Crystal & System & Functional & Remark & ¹⁷O quadrupolar coupling constant C_Q [MHz] \\
\hline
InGaZnO4 (amorphous) & O atom (bonded to 1 In and 2 Ga; 3.20 Å from the defect) at interstitial H (charge +1; as a hydroxyl; nearest metals Zn at 2.2 Å, Ga at 2.4 Å, In at 2.7 Å, Ga at 2.8 Å and In at 2.9 Å) & LAK on r²SCAN geometries & such values missed their lab check; a learned potential made the glass & 4.92 \\